DFT results

At the r2SCAN level, CsRb3S2 in P-4m2 shows an E_form of -1.2 eV per atom.

At the Stillinger-Weber (force field) level, Cd2SeTe in P-4m2 (+2% uniaxial strain along [100]) shows a cell volume per atom of 31 Å3/atom.

At the r2SCAN+D3(BJ)-ATM level, Zr3Ti3CN2 in P31m shows a cell volume per atom of 15 Å3/atom.

According to HSE06, Mg3Cu2In2 in R-3m has an E_form of -0.1 eV per atom.

According to HSE06, Y4NO3 in Pm-3m has a Poisson's ratio (Hill) of 0.237, a polycrystalline longitudinal sound velocity of 7.037 km s⁻¹, a polycrystalline transverse sound velocity of 4.131 km s⁻¹ and a Debye temperature (elastic) of 568.1 K.

According to LDA, AgCu8 in I4/mmm (remark: doubtful: it includes the strain energy of another functional's geometry) has an E_form of 0.1 eV per atom.

At the LDA level, C5FeSe5 in C2/c shows an electron effective mass m* of 3.82 m_0.

According to r2SCAN, Rb2KCu3Bi2 in R-3m has an onset of the high-absorption region (α ≥ 10/μm) of 1.893 eV, a reflectance R at λ = 589 nm of 38.95 %, a refractive index at a wavelength of 589 nm of 4.032, an extinction coefficient k at 589 nm of 1.046, a refractive index at a wavelength of 193 nm of 1.043 and an extinction coefficient k at 193 nm of 1.532.

According to r2SCAN+D3(BJ), ZrTeFI in R3m (R3m order with 55% unlike pairs) has an E_form of -1.9 eV per atom.

According to HSE06+D3, SOCl2 in P21/c (at 1 GPa) has a cell volume per atom of 23 Å3/atom.

According to r2SCAN, Fe4Ni3Mn in Pmmm (remark: doubtful; without LO-TO splitting) has a highest optical phonon frequency at Γ of 320 cm⁻¹.

According to optB88-vdW, cesium hexafluorobromate in R-3m has a calculated lowest direct bandgap of 3.537 eV.